First-principles data

LiScN₂Br₂ in P2₁/c, #14
functional: DFT-PBEsol
mean bond length between the Br site and its 3 nearest neighbours: 2.681 Å

PbSnBr₄ in C2/m, #12
functional: rev-vdW-DF2
mean bond length between the Br site and its 3 nearest neighbours: 3.036 Å